First-principles data

Crystal	System	Functional	Remark	Energy of the final state with respect to the neutral passivated site alone and a free H2 molecule [eV]
Ga dangling bond back-bonded to three N atoms near the interface of SiO2 on the polar faces of GaN	0.7 Å into the GaN from interface 1, the Ga face, (0001), of GaN against SiO2, total charge 0, reaction: Ga-H + H′2 → Ga-H′ + HH′	RPBE	one path at one site in one model; an end point may not be fully relaxed; the path dips below its end; not checked against measurements	0.34
near-interface Ge dangling bond with three O back-bonds at GeO2/Ge(001)	3.7 Å into the amorphous GeO2 from interface 2, total charge 0, reaction: Ge-H + H′2 → Ge-H′ + HH′	HSE06 hybrid DFT	one path at one site in one model; the products have a lower arrangement; not checked against measurements	0.32
N-Ga3 dangling bond near the polar GaN/Si3N4 interfaces	0.8 Å into the GaN from interface 2, the N face, (000-1), of GaN against Si3N4, total charge 0, reaction: N-H + H′2 → N-H′ + HH′	r²SCAN+rVV10	one path at one site in one model; an end point may not be fully relaxed; not checked against measurements	0.26
a Si dangling bond (backed by two Si and one O) near the interface of SiO2 on Si0.75Ge0.25(001) strained to Si	0.7 Å into the Si0.75Ge0.25 from interface 2, total charge 0, reaction: Si-H + H′2 → Si-H′ + HH′	r2SCAN meta-GGA	one path at one site in one model; the products have a lower arrangement; the same calculation in HSE06 missed its lab check	0.87